PtTeS [P3m1] / N12 (remark: doubtful: it includes the strain energy of another functional's geometry) / excess enthalpy over a mechanical mixture of P-3m1 PtS<sub>2</sub> and P-3m1 PtTe<sub>2</sub>: 63.46 meV/atom
Pt<sub>2</sub>Te<sub>3</sub>S [P-3m1] / N12 (remark: doubtful: it includes the strain energy of another functional's geometry) / excess enthalpy over a mechanical mixture of P-3m1 PtS<sub>2</sub> and P-3m1 PtTe<sub>2</sub>: 52.95 meV/atom